Simulation summary

Task: estimate the r²SCAN+rVV10 result for tetragonal P42/nmc HfO2 with Nd substituting 6.25% of the cation sites and charge-compensating vacancies on 1.56% of the O sites (film constrained in plane to the (001) net of the polar phase, biaxially strained by 0%, own lowest-energy orientation, alloy modeled by one Hf30Nd2O63 SQS) (remark: the tetragonal cell is distorted, and is tetragonal only on average).
Answer: effective coordination of Nd atoms 7.7, average length of bonds to Nd 2.411 Å, effective coordination of Hf atoms 6.6, average length of bonds to Hf 2.136 Å, effective coordination of O atoms 3.4 and average length of bonds to O 2.146 Å